Hf2GeSi3N8 (Pm) | GGA-PBEsol | mean electron effective mass: 0.65 m_e
CuAu-ordered GaAlN2, Si incorporated on the N sublattice, 1/16 substitution | DFT-LDA | net spin moment of the cell: 0.999 μB | largest spin moment on one atom: 0.197 μB
Al2In3As5(100) surface (Imm2), 8.4 Å thin film | DFT-LDA | ionization energy: 5.32 eV
Ga2NP (R3m), (11-20) surface, 3.6 Å film | GGA-PBE | ionization energy: 5.67 eV
NbTaNa2O6 (R3) | revPBE | volume: 12.6 Å³/atom
GeSiO4 (P21), (100) surface, 13.2 Å film | PET-OMAD-S+D3(BJ) (machine-learned potential) | surface energy: 1.50 J/m2
Cd2CaAs2 (P-3m1), neutral Cd antisite on the As site, 30-atom host supercell | DFT-LDA (remark: doubtful: a missing or small moment may come from starting with too little spin, or none) | net spin moment of the cell: 0.000 μB | largest spin moment on one atom: 0.000 μB
VCoNiSi3 (R3m) | PET-OMat-S (machine-learned potential) | bulk modulus: 148 GPa
Pb4Se3S, sheet | DFT-LDA | electron affinity: 3.56 eV
In5AlP6 (P1), neutral In vacancy (site 2 of 5), 24-atom cell, from the pure elements | GGA-PBEsol | formation energy: 4.16 eV
In2Hg (I4/mmm) | PBE+D3(BJ) | density of states within about 0.4 eV of the Fermi level: 0.429 states/eV per atom
BiSbSTe2 (R3m), sheet, 1 layer | DFT-LDA (remark: doubtful) | ionization energy: 5.21 eV
TaWS2Se2 (P3m1), neutral Se vacancy (next to 3 W), 24-atom cell | vdW-DF-C09 | density of states within about 0.4 eV of the Fermi level: 0.421 states/eV per atom
CaSrSi(100) surface (Pnma), 8.1 Å thin film | DFT-LDA | surface energy: 0.77 J/m2
NbTaS4 (P63/mmc) | optB88-vdW | formation energy: -1.28 eV/atom
Sr3CaPd4In2 (P1) | r2SCAN meta-GGA | density: 6.331 g/cm³ | mean distance to the nearest neighbour: 2.920 Å | lattice constant a: 5.977 Å | lattice constant b: 5.986 Å | lattice constant c: 8.322 Å | mean distance from Sr to its 15 nearest neighbours: 3.526 Å
LuYSe2F2 (R-3m) | GGA-PBE | lattice constant a: 4.038 Å | lattice constant c: 26.74 Å
KNaCl2 (P4/mmm), neutral Cl vacancy (next to 4 K and 2 Na), 32-atom host supercell | r2SCAN meta-GGA | mean outward shift of the defect site's first shell of neighbours: 0.001 Å | largest shift of a host atom: 0.160 Å
SnGeSe4, 2D sheet | r2SCAN meta-GGA | electron affinity: 5.60 eV
TaHfN2(11-20) surface (P-6m2), 7.6 Å thin film | GGA-PBE | density of states within about 0.2 eV of the Fermi level: 0.539 states/eV per atom
cubic ZrZnF6 | GGA-PBE | lattice constant a: 8.151 Å
ZnHgS2(11-20) surface (P3m1), 5.9 Å thin film | PET-OMat-S+D3(BJ) (machine-learned potential) | surface energy: 0.43 J/m2
Al2Ga4P5N (C2) | r2SCAN meta-GGA | lattice constant a: 5.301 Å | lattice constant b: 15.73 Å | lattice constant c: 5.297 Å
V2NbAs (Ama2) | r2SCAN meta-GGA | density of states within about 0.4 eV of the Fermi level: 0.611 states/eV per atom | energy of mixing from V3As and Nb3As in the Pm-3n structure: 64.33 meV/atom